t-zirconium(IV) oxide; DFT-PBEsol; E − E(Pbcn) -49.13 meV atom⁻¹
sinoite (disilicon dinitride oxide), biaxially strained by -1% in the (100) plane; PBE0@PBE; calculated lowest direct bandgap 7.352 eV
TiSi5C6 in P3m1; DFT (LDA); calculated lowest direct bandgap 1.331 eV
MnSe in P63/mmc; DFT-PBEsol (remark: not the ground state; doubtful); c-axis length 5.627 Å; nearest-neighbor distance averaged over all atoms 2.584 Å
Ti3WSi2Ge2 in Pm, biaxially strained by -3.6% in the (001) plane; DFT-PBEsol; volume per atom 14.4 Å³/atom
VNbN2 in P-6, biaxially strained by -3% in the (0001) plane; DFT-PBEsol; volume per atom 9.1 Å³/atom
SbGaNAs in Pmm2; DFT-PBE; DOS within ~0.2 eV of E_F 0.251 states/eV per atom; average v_F 5.316 10⁵ m/s; Drude ħω_p (rms average over x, y and z) 3.331 eV; directionally averaged resistivity–mean free path product 27.28 10⁻¹⁶ Ω m²
silicon(IV) oxide (SiO2) in I41/amd; DFT-PBEsol; Hill shear modulus 155.8 GPa; aggregate Young's modulus Y (VRH) 383.2 GPa; E − E(P3221) 125.1 meV atom⁻¹; vs experiment: SiO2 (amorphous, fused quartz): Young's modulus = 70 GPa; SiO2 (amorphous, silica glass): shear modulus = 31.2 GPa